* tetragonal CrFe2 (space group I4/mmm): r2SCAN ε′(633 nm) 8.9, imaginary part of the relative permittivity at 633 nm 23
* hexagonal LaNiSn (space group P-62m): r2SCAN unscreened free-carrier plasma energy ħω_p 1.99 eV, minimum principal-axis bare plasma energy ħω_p,min 1.53 eV, first (lowest) plasmon energy 13.48 eV, solar absorptance at zero transmittance 45 %, visible light transmission (VLT) through a 10 nm film 21 %, hyperbolic window width 0.00 eV